We ran HSE06 on a Si dangling bond (backed by two C and one O) with added H near the interface of SiO2 on 3C-SiC(001) (0.8 Å into the 3C-SiC from interface 1) (remark: one site in one model; a lower structure may be missing; this method missed its lab check) and found that its binding energy (positive if bound) relative to interstitial H 3.5 Å into the 3C-SiC (Fermi level at the VBM of 3C-SiC) is -0.02 eV, its binding energy (positive if bound) relative to interstitial H 3.5 Å into the 3C-SiC (Fermi level at mid-gap of 3C-SiC) is 2.20 eV and its binding energy (positive if bound) relative to interstitial H 3.5 Å into the 3C-SiC (Fermi level at the CBM of 3C-SiC) is 3.04 eV.